Computed values

At the r²SCAN+rVV10 level, the reaction RuCp2 → C10H9Ru* + H* (by C-H scission; RuCp2 = bis(cyclopentadienyl)ruthenium) at a full inhibitor layer of trimethoxy(propyl)silane (bound by Si(nPr)(OMe)3 → SiC6H15O3* + ½ H2; 1.9 per nm²), less one molecule per cell, on pristine Ru(0001) (1.57 nm² of surface per supercell) shows an interatomic distance between the reacting carbon and hydrogen atoms at the transition state of 1.52 Å, an interatomic distance between the reacting hydrogen and ruthenium atoms at the transition state of 1.66 Å and an interatomic distance between the reacting carbon and ruthenium atoms at the transition state of 2.02 Å. At the r²SCAN+rVV10 level, the reaction Mo(cht)(CO)3 → C10H7MoO3* + H* (by C-H scission; Mo(cht)(CO)3 = tricarbonyl(cycloheptatriene)molybdenum) at a full inhibitor layer of trimethoxy(propyl)silane (bound by Si(nPr)(OMe)3 → SiC5H13O2* + CH2O* + ½ H2; 2.0 per nm²) on pristine W(110) (1.48 nm² of surface per supercell) (remark: an unconfirmed saddle; the inhibitors move aside, over an unknown barrier) shows an interatomic distance between the reacting carbon and hydrogen atoms at the transition state of 1.59 Å, an interatomic distance between the reacting hydrogen and tungsten atoms at the transition state of 1.83 Å and an interatomic distance between the reacting carbon and tungsten atoms at the transition state of 2.54 Å.